| crystal | space group | system | theory | remark | net spin moment [μB/atom] |
|---|---|---|---|---|---|
| (1 0 0) Mg4NiO5 surface | C2/m | 4.3 Å slab | DFT-PBEsol | doubtful | 0.1 |